DFT results

We ran WC on Ru2NiAl3 (space group P-3m1) (at 5 GPa) and found that its density of states within about 0.2 eV of the Fermi energy is 0.231 states/eV per atom. We ran r2SCAN+SOC on Cd5ZnSe2Te4 (space group No. 156) and found that its orientationally averaged effective hole mass (harmonic average) is 0.193 m_e.